Computed values

Task: estimate the DFT-r2SCAN result for SrLi₂AsH [Cmcm].
Answer: electron effective mass 0.78 m_e

Task: estimate the DFT (LDA) result for CaPS₃ [R3̄].
Answer: electron effective mass 0.96 m_e

Q: What does DFT-PBEsol give for Zr3TiNi4In2Sb2 [C2] (remark: doubtful)?
A: The electron effective mass is 0.52 m_e.

Q: What does DFT-PBEsol give for InAl₄GaP₃Sb₃ [Pm]?
A: The electron effective mass is 0.35 m_e.

Task: estimate the MS1 result for a 2D sheet of ordered TlOCl₀.₅Br₀.₅ [Pmm2] (3 layers).
Answer: electron effective mass 0.31 m_e

Q: What does MS-PBEl give for Al2SiSe [I-42d]?
A: The electron effective mass is 0.37 m_e.

Task: estimate the GLLB-SC result for MgCdTeS [Cm].
Answer: electron effective mass 0.21 m_e

Task: estimate the rev-vdW-DF2 result for InGa5Se5S [Cm].
Answer: electron effective mass 0.10 m_e

Q: What does PBEsol+U give for CuLiNaAs [Ama2]?
A: The electron effective mass is 0.37 m_e.

Task: estimate the rVV10 result for ordered Al₂Se₂.₅S₀.₅ [Cm].
Answer: electron effective mass 0.20 m_e

Task: estimate the DFT-r2SCAN result for ScY₂H₃I₆ [Cm] (remark: doubtful).
Answer: electron effective mass 1.73 m_e

Task: estimate the DFT (LDA) result for NaKCsP [P3̄m1].
Answer: electron effective mass 0.17 m_e